Calculated properties

- Si(001)-2×1 with all other surface sites capped by H, band of the symmetric Si-H stretch of SiH3 bonded to Ge (one mode per cell) at the reacting site after the step SiH3Cl(g) → SiH3* + Cl* (at the two atoms of one dimer (bare Ge and bare Ge)), cell area 2.4 nm²: PBEsol (remark: the product may have lower forms) harmonic wavenumber 2137 cm-1